DFT results

We ran TASK on As-on-Ga substitution close to the HfO$_2$/GaAs(110) heterointerface (depth 1.1 Å into GaAs from interface 2 (bottom GaAs(110)/HfO$_2$ interface), bonded to 3 As and 1 O) (remark: one site in one model; shallow levels aren't counted; includes a wider rearrangement of the stack; the defect moves or rebonds away from this site) and found that its thermodynamically stable charge state for E$_F$ at the GaAs valence band maximum is 0.00 e and its stable charge state at the CBM of GaAs is -4 e.